According to r²SCAN, the H interstitial at the SiO₂/Si₀.₇₅Ge₀.₂₅(110) interface (Si₀.₇₅Ge₀.₂₅ strained to Si) (distance to interface 2 = 5.2 Å, in a-SiO₂, CN(O) = 1 at q = +1, CN(Si) = 1 at q = -1) (remark: one site in one model; shallow levels aren't counted; its depth differs with its charge) has a stable charge across the gap of Si0.75Ge0.25 of 1 e.
According to HISS, C on Si's site near the interface of HfO2/SiO2 on Si0.75Ge0.25(001) strained to Si (distance into Si₀.₇₅Ge₀.₂₅ from interface 1: 3.1 Å (upper (001) face of Si₀.₇₅Ge₀.₂₅, SiO₂ overlayer)) (remark: one site in one model; shallow levels aren't counted) has a stable charge across the gap of Si0.75Ge0.25 of 0.00 e.